{"formula": "rhombohedral SnGe4SSe4", "sg": "R3m, rhombohedral", "xc": "DFT (r2SCAN)", "remark": "without LO-TO splitting", "highest Γ-point phonon frequency [cm⁻¹]": 257}
{"formula": "trigonal BaSrPt2As2 (barium strontium platinum arsenide)", "sg": "P-3m1, trigonal", "xc": "DFT-PBEsol", "remark": "without LO-TO splitting", "highest Γ-point phonon frequency [cm⁻¹]": 211}
{"formula": "orthorhombic Cs2P2SO5", "sg": "Imm2, orthorhombic", "case": "-1% biaxial strain in the (001) plane", "xc": "DFT (LDA)", "volume [Å3/atom]": 21.0}
{"formula": "chalcopyrite ZnGeAs2", "xc": "hybrid DFT (HSE06)", "formation enthalpy [eV per atom]": -0.24, "experimental value": "formation enthalpy = -73.2 kJ/mol"}
{"formula": "tetragonal intermetallic WMoPt2", "sg": "I4/mmm, tetragonal", "xc": "DFT-PBEsol", "ΘD (elastic) [K]": 397.1}
{"formula": "tetragonal intermetallic Hf3Zn2In", "sg": "P4/mmm, tetragonal", "case": "+0.5% uniaxial strain along [001]", "xc": "DFT-PBEsol", "remark": "without LO-TO splitting", "highest Γ-point phonon frequency [cm⁻¹]": 188}
{"formula": "Cs2Te5", "sg": "C2/m", "case": "on the lattice of Rb2Te5", "xc": "hybrid DFT (HSE06)", "calculated band gap [eV]": 0.99}
{"formula": "Al2Ga2P2BiSb", "sg": "Pmm2", "xc": "vdW-DF3-opt1", "formation enthalpy [eV per atom]": -0.20}